## monoclinic HfO2 (P2_1/c, monoclinic), Sn_Hf-W_Hf complex, charge +1, spin 1/2, about C1 symmetry, nucleus: O with 1 W at 2.01 Å and 2 Hf at 2.17 to 2.24 Å, 2.01 Å from the atom with the most spin
HSE06 results
principal component of A(¹⁷O) with the smallest absolute value: 6.20 MHz
principal component of A(¹⁷O) with the second-largest magnitude: 7.58 MHz
largest-magnitude principal value of the ¹⁷O hyperfine tensor: -12.5 MHz
core-polarization contribution to the ¹⁷O isotropic hyperfine coupling constant: 3.00 MHz